Calculated properties

## Be1 Cd3 S10 Zn6 [Pm]
HSE results
calculated E_g (direct): 2.727 eV

## Cd4ZnHgSe5Te [Cm], -1.5% uniaxial strain along [001]
r²SCAN results
mean atomic volume: 28.8 Å^3/atom

## Hg1 Mg2 S2 Te1 [I-4m2]
PET-OMat-S (machine-learned potential) results
frequency of the lowest Γ-point optical mode (negative values denote imaginary frequencies): 38.33 cm⁻¹

## Cd1 La1 S1 Sb1 [R-3m]
r²SCAN results
hole conductivity effective mass (directional harmonic mean): 0.437 m₀